Computed values

* fluorine loss from adsorbed MoF$_4$ (MoF$_4$* → MoF$_3$* + F*) on the Mo/Si-terminated (110) slab of tetragonal MoSi$_2$: RPBE//rev-vdW-DF2 (remark: this method puts whole depositions too far uphill) reaction energy for separately adsorbed reactants and products 0.00 eV
* the reaction Ti(CH3CH(CH2)CH3)(CH3)Cl2* → Ti(CH3C(CH2)CH3)(CH3)Cl2* + H* on Al-terminated Al3Ti(110): optB88-vdW//rev-vdW-DF2 (remark: this method puts whole depositions too far uphill) reaction energy for separately adsorbed reactants and products 0.43 eV
* the reaction Ru(EtCp)2* → Ru(cyclo[C(CH2CH3)CCHCHCH])(EtCp)* + H* on Ru(10-15): rev-vdW-DF2 (remark: this method puts whole depositions too far uphill) reaction energy for separately adsorbed reactants and products -2.31 eV
* reaction TiCpCl3* → TiCpCl2* + Cl* on Si-terminated C54-TiSi2(111): r2SCAN+rVV10//rev-vdW-DF2 (remark: this method puts whole depositions too far uphill) reaction energy for separately adsorbed reactants and products -0.28 eV
* Cu$_2$O(100) with 5.6 bridging OH/nm² (model of native copper oxide), reaction C3H9OSi* + H* → C3H10OSi at a full inhibitor layer of (dimethylamino)trimethylsilane (bound by SiMe3(NMe2) + H* → SiC3H9* + C2H7N; 2.8 per nm²), 1.43 nm² cell: r2SCAN+rVV10 (remark: this method missed its lab check on layers' densities and losses) reaction energy to the adsorbed products 1.89 eV, reaction energy ΔE, products fully separated 3.06 eV, by-product desorption energy 1.17 eV
* surface reaction CH$_3$C(CH$_3$)N* + O* ⟶ CH$_3$C(CH$_2$)N* + OH* on the Mo(110) slab: r2SCAN+rVV10//rev-vdW-DF2 (remark: not checked against measurements) reaction energy for separately adsorbed reactants and products 0.41 eV
* the reaction O2* → 2 O* on Ni/Si-terminated NiSi(010) (axes b < a < c): RPBE//rev-vdW-DF2 (remark: not checked against measurements) reaction energy for separately adsorbed reactants and products -3.93 eV
* O$_2$ dissociation (O$_2$* → 2 O*) on Rh(111) with 6.0 preadsorbed CO per nm², 1.01 nm² cell: optB88-vdW//rev-vdW-DF2 (remark: not checked against measurements) reaction energy for separately adsorbed reactants and products -2.28 eV
* reaction CuO(hfac)* → Cu(hfac)* + O* on Cu(111), hfac: hexafluoroacetylacetonate: optB88-vdW//rev-vdW-DF2 (remark: this method puts whole depositions too far uphill) reaction energy for separately adsorbed reactants and products 0.21 eV
* amorphous WO$_3$, OH coverage 4.1 nm⁻² (native WOx model), reaction Hf(MeCp)2Me(OMe) → Hf(MeCp)2(OMe)* + Me* (Hf(MeCp)2Me(OMe) = methoxo(methyl)bis(methylcyclopentadienyl)hafnium), 1.46 nm² cell: r2SCAN+rVV10 (remark: not checked against measurements; one patch of a glass that a learned potential made) reaction energy with the products still adsorbed, referenced to the separated reactants -1.95 eV
* SiCl(CH₃)₂* → SiClCH₃* + CH₃* on W(110): RPBE//rev-vdW-DF2 (remark: not checked against measurements) reaction energy for separately adsorbed reactants and products -0.07 eV
* amorphous Al$_2$O$_3$ film surface with an areal OH density of 7.2/nm², reaction O-H* + BuCN → O-(BuCN·H)* (BuCN = pentanenitrile), 1.11 nm² cell: r2SCAN+rVV10 (remark: not checked against measurements; one patch of a glass that a learned potential made; the slab has a lower form) reaction energy with the products still adsorbed, referenced to the separated reactants -0.70 eV
* amorphous HfO$_2$ film surface with an areal OH density of 6.7/nm², reaction [C4H12NSi]* + Ru(tmm)(CO)3 → [C4H12NSi]Ru(tmm)(CO)2* + CO (Ru(tmm)(CO)3 = tricarbonyl(trimethylenemethane)ruthenium) at a full inhibitor layer of bis(dimethylamino)dimethylsilane (bound by SiMe2(NMe2)2 + H* → SiC4H12N* + C2H7N; 1.7 per nm²), 1.19 nm² cell: optB88-vdW//r2SCAN+rVV10 (remark: not checked against measurements; one patch of a glass that a learned potential made) reaction energy with the products still adsorbed, referenced to the separated reactants 0.90 eV, E(separated products) − E(separated reactants) 0.91 eV
* the reaction Al(CH3CH(CH2)CH3)Br* → AlBr* + CH3CH(CH2)CH3* on Al-terminated γ-TiAl(110): optB88-vdW//rev-vdW-DF2 (remark: this method puts whole depositions too far uphill) reaction energy for separately adsorbed reactants and products 0.37 eV
* hydroxylated α-cristobalite SiO$_2$(101) with 4.9 single silanols per nm², reaction O-Hf(C5H5)(NMe2)2* → O-HfH(C5H5)(NMe2)* + MeN=CH2 (β-hydride elimination; following O-H* + HfCp(NMe2)3 → O-Hf(C5H5)(NMe2)2* + HNMe2; the grafted Hf is bonded to one O of the surface), 1.63 nm² cell: rev-vdW-DF2//r2SCAN+rVV10 (remark: not checked against measurements) reaction energy including product desorption 2.25 eV, energy change of reaction to the separated products at the most favorable site identified 2.20 eV, ΔE$_{rxn}$ (adsorbed products, before desorption) 1.57 eV, product desorption energy 0.69 eV
* H-terminated Si(111) (one H per surface Si atom), etch step (*Si)3Si• + SF4(g) → (*Si)3SiF + SF3(g) (the dangling bond taking F from SF4), 1.15 nm² cell: rev-vdW-DF2//r2SCAN+rVV10 (remark: not checked against measurements; a structure isn't fully relaxed) net energy change from isolated reactants to isolated products -1.74 eV, desorption energy of the gas-phase product 0.23 eV
* SiH$_2$OC(CH$_3$)(CHC(CH$_3$)(O))(a) → SiHOC(CH$_3$)(CHC(CH$_3$)(O))(a) + H(a) on nickel(111): optB88-vdW//rev-vdW-DF2 (remark: not checked against measurements) reaction energy for separately adsorbed reactants and products -0.39 eV
* reaction Al(Me-amd)(CH3)* → Al(Me-amd)* + CH3* on Al-terminated θ-CuAl2(001) precovered with 8.2 N per nm², 1.46 nm² cell, Me-amd: N,N'-dimethylacetamidinate: rev-vdW-DF2 (remark: this method puts whole depositions too far uphill; the surface itself rearranges; the search may have missed a lower arrangement of the layer; may include a further rebuilding of the surface) reaction energy for separately adsorbed reactants and products 0.97 eV
* splitting of CHNH* into CH* and NH* on the RuAl(100) surface with aluminum as the outermost layer: RPBE//rev-vdW-DF2 (remark: not checked against measurements) reaction energy for separately adsorbed reactants and products 0.65 eV
* pristine Co(0001), reaction [C5H7O2]* + Ru(tmm)(CO)3 → [C5H7O2]Ru(tmm)(CO)2* + CO (Ru(tmm)(CO)3 = tricarbonyl(trimethylenemethane)ruthenium) at a full inhibitor layer of acetylacetone (enol) (bound by Hacac → C5H7O2* + ½ H2; 2.7 per nm²), 1.47 nm² cell: r2SCAN+rVV10 (remark: not checked against measurements) reaction energy with the products still adsorbed, referenced to the separated reactants 1.27 eV
* a-Si$_3$N$_4$ surface bearing 4.3 NH$_2$ groups and 4.3 NH groups per nm², reaction N-H* + WCl5 → N-WCl4* + HCl at a full inhibitor layer of acetic acid (bound by AcOH + NH2* → C2H3O2* + NH3; 4.3 per nm²), less one molecule per cell,, 1.16 nm² cell: HSE06-D3(BJ)//r2SCAN+rVV10 (remark: not checked against measurements; its edge-sharing tetrahedra may be unusually reactive; one patch of a glass that a learned potential made; the slab has a lower form) E(separated products) − E(separated reactants) -0.83 eV
* dissociation of adsorbed BH$_2$ into adsorbed BH and H on Ir(211): rev-vdW-DF2 (remark: not checked against measurements) reaction energy for separately adsorbed reactants and products -0.86 eV
* formation of adsorbed EtCp and SiI$_2$ from adsorbed cyclo[C(CH$_2$CH$_3$)(SiI$_2$)CHCHCHCH] on CsCl-type RuSi(110) terminated by both ruthenium and silicon: rev-vdW-DF2 (remark: not checked against measurements) reaction energy for separately adsorbed reactants and products 0.15 eV
* *Mo(H$_2$O)(NH) → *Mo(NH) + *H$_2$O on β-Mo$_2$N(001) (Mo/N-terminated): optB88-vdW//rev-vdW-DF2 (remark: this method puts whole depositions too far uphill; the program warned about an electronic state) reaction energy for separately adsorbed reactants and products 0.31 eV
* elementary step Ti(HI)(NH)I* → Ti(NH)I* + HI* on TiN(100) with mixed N/Ti termination: RPBE//rev-vdW-DF2 (remark: this method puts whole depositions too far uphill) reaction energy for separately adsorbed reactants and products 0.26 eV